{"formula": "Sc-doped GaAs (F-43m, 6.9×10²⁰ cm⁻³, 3.12% of Ga sites substituted)", "case": "neutral dopants in a periodic supercell, undoped r2SCAN lattice parameters, without SOC", "xc": "HSE06 on r2SCAN geometries", "remark": "not checked against measurements", "shift of the valence band maximum on doping, referenced to the host atomic cores [eV]": -0.073, "remaining spectral weight at the top of the valence band [%]": 97, "Sc share of the VB edge [%]": 3.3, "E_C(doped) − E_C(undoped) with the host cores aligned [eV]": 0.044, "unfolded spectral weight of the conduction band minimum [%]": 91, "scandium character of the conduction band edge [%]": 0.1}
{"formula": "ZnO (P63mc) with Ce on 2.08% of the Zn sites (8.8×10²⁰ cm⁻³)", "case": "periodic array of neutral dopants, at the undoped r2SCAN lattice, site symmetry m, no spin-orbit coupling", "xc": "TASK on r2SCAN geometries", "remark": "not checked against measurements; another form is close in energy, and other methods may prefer it; the relaxation didn't fully converge", "shift of the valence band maximum on doping, referenced to the host atomic cores [eV]": -0.007, "remaining spectral weight at the top of the valence band [%]": 92, "Ce share of the VB edge [%]": 0.1, "minority-minus-majority spin splitting of the valence band maximum (VBM) [eV]": 0.000, "E_C(doped) − E_C(undoped) with the host cores aligned [eV]": 0.004, "unfolded spectral weight of the conduction band minimum [%]": 95}
{"formula": "Zn2SnO4 (P4122) with Si replacing 6.25% of the Zn atoms, i.e. 1.5×10²¹ Si atoms per cm³", "case": "neutral dopant in a periodic supercell, site coordinated by 4 O, undoped r2SCAN lattice parameters, site symmetry 2, without SOC", "xc": "LAK on r2SCAN geometries", "remark": "not checked against measurements; another form is close in energy, and other methods may prefer it", "shift of the valence band maximum on doping, referenced to the host atomic cores [eV]": -0.073, "remaining spectral weight at the top of the valence band [%]": 86, "Si share of the VB edge [%]": 0.0, "E_C(doped) − E_C(undoped) with the host cores aligned [eV]": -0.205, "unfolded spectral weight of the conduction band minimum [%]": 96, "silicon character of the conduction band edge [%]": 1.5}
{"formula": "cubic SrTiO3 (Pm-3m) doped with Ce on 12.5% of the Ti sites (2.1×10²¹ cm⁻³)", "case": "neutral dopants in a periodic supercell, undoped r2SCAN lattice parameters, without SOC", "xc": "HSE06 on r2SCAN geometries", "remark": "not checked against measurements; forms that distort the whole host were lower", "shift of the valence band maximum on doping, referenced to the host atomic cores [eV]": -0.102, "remaining spectral weight at the top of the valence band [%]": 98, "Ce share of the VB edge [%]": 0.0, "E_C(doped) − E_C(undoped) with the host cores aligned [eV]": 0.088, "unfolded spectral weight of the conduction band minimum [%]": 67, "cerium character of the conduction band edge [%]": 0.3}
{"formula": "α-Ga2O3 (R-3c) with 1.56 % of the Ga atoms substituted by Ce, i.e. 6.5×10²⁰ Ce per cm³", "case": "neutral dopants in a periodic supercell, undoped r2SCAN lattice parameters, without SOC", "xc": "TASK on r2SCAN geometries", "remark": "not checked against measurements; dopant states pin the Fermi level, so the carrier count is an estimate", "shift of the valence band maximum on doping, referenced to the host atomic cores [eV]": -0.013, "remaining spectral weight at the top of the valence band [%]": 92, "Ce share of the VB edge [%]": 0.3, "minority-minus-majority spin splitting of the valence band maximum (VBM) [eV]": 0.000, "E_C(doped) − E_C(undoped) with the host cores aligned [eV]": 0.064, "unfolded spectral weight of the conduction band minimum [%]": 95}
{"formula": "P63mc phase of ZnO incorporating 1.2×10²¹ Bi atoms per cm³ in place of 2.78% of its Zn atoms", "case": "neutral dopants in a periodic supercell, undoped r2SCAN lattice parameters, without SOC", "xc": "LAK on r2SCAN geometries", "remark": "not checked against measurements", "shift of the valence band maximum on doping, referenced to the host atomic cores [eV]": 0.003, "remaining spectral weight at the top of the valence band [%]": 90, "Bi share of the VB edge [%]": 0.0, "E_C(doped) − E_C(undoped) with the host cores aligned [eV]": 0.348, "unfolded spectral weight of the conduction band minimum [%]": 76, "bismuth character of the conduction band edge [%]": 6.0}